First-principles data

hybrid DFT (HSE06) gives In2Sb2B3N3Te6 (P3) a calculated E_gap of 0.58 eV.
DFT (r2SCAN) gives Ga2IrNb3O12 (P21/c) an optical dielectric constant of 6.94, a minimum optical vibrational frequency of -155 cm^-1, a highest zone-centre phonon wavenumber with the longitudinal-optical (LO) correction of 830 cm^-1, a maximum refractive index n over all polarization directions of 2.79 and a max. principal BEC of Nb of 11.01 e.
r2SCANh predicts that K7NaNb8O16F16 (P1) (remark: without LO-TO splitting) has a highest phonon wavenumber at q = 0 (without LO–TO splitting) of 980 cm^-1.
hybrid DFT (HSE06) predicts that diboron trioxide (B2O3) (Pbcn) has a calculated E_gap of 10.59 eV. In experiments on B2O3 (α, hexagonal, P3121), the band gap is 9.0 eV.